Simulation summary

| crystal | symmetry | system | method | net unpaired spin inside the atomic Voronoi polyhedron [electrons] |
|---|---|---|---|---|
| β-silicon nitride | P63/m | Fe_i defect, charge +2, spin 2, about Ci symmetry, nucleus: Si with 4 N at 1.70 to 1.77 Å, 2.84 Å from the atom with the most spin, mean of 2 alike | DD-PBE0 on HSE06 geometries | 0.000 |